Calculated properties

strontium orthoarsenate in R-3m
functional: r2SCAN
magnetic moment: 0.00 μB per atom

CaHf2N3 in C2/m
functional: r2SCAN
magnetic moment: 0.00 μB per atom

UHf23CO23N16 in Pm
functional: r2SCANh
magnetic moment: 0.00 μB per atom

Ga15RhSn8O40 in P1
functional: r2SCANh
magnetic moment: 0.00 μB per atom

LuPd3 in Pm-3m
functional: r2SCAN+rVV10
magnetic moment: 0.00 μB per atom

C5Hf2Lu4 in C2/m
functional: r2SCAN
remark: the magnetic order is undecided
magnetic moment: 0.00 μB per atom

CaHg2 in P6/mmm
functional: r2SCAN
magnetic moment: 0.00 μB per atom

C2HfTa in P4/mmm
functional: r2SCAN
magnetic moment: 0.00 μB per atom

Pd9TaTi6 in Fmmm
functional: r2SCAN
magnetic moment: 0.00 μB per atom

GaMgO6ScTi in P2/m
functional: r2SCAN
magnetic moment: 0.00 μB per atom

HfMnO12Ti4 in Cmmm
functional: r2SCAN+U
magnetic moment: 0.00 μB per atom

Ni(HNO3)(NO3)2 in Pc
functional: r2SCAN+U+rVV10
remark: the magnetic order is undecided
magnetic moment: 0.14 μB per atom

BiHf23O48 in Cm
functional: r2SCAN
magnetic moment: 0.00 μB per atom

K2YBiTe4 in P2/m
functional: r2SCAN+rVV10
magnetic moment: 0.00 μB per atom

CsMnSe2 in P6222
functional: r2SCAN+rVV10
magnetic moment: 0.00 μB per atom

Zr2WRe3 in R-3m
functional: r2SCAN
magnetic moment: 0.00 μB per atom

Sn9Sb6OSe2 in P1
functional: r2SCAN
magnetic moment: 0.00 μB per atom

Cu2CdO4 in I41/a
functional: r2SCAN+U+rVV10
magnetic moment: 0.00 μB per atom

Zn5Si28P4 in P2/m
functional: r2SCAN+rVV10
magnetic moment: 0.00 μB per atom

HfPd2Zn in I4/mmm
functional: r2SCAN
magnetic moment: 0.00 μB per atom

Br2SbZn2 in P21
functional: r2SCAN
magnetic moment: 0.00 μB per atom

K3Mo4Sb3Se3Tc2 in Amm2
functional: r2SCAN+rVV10
magnetic moment: 0.00 μB per atom

ordered In0.5Al0.5Sb0.125As0.875 in P2221
functional: r2SCAN+rVV10
magnetic moment: 0.00 μB per atom

FeInPt2 in P4/mmm
functional: r2SCAN
magnetic moment: 0.00 μB per atom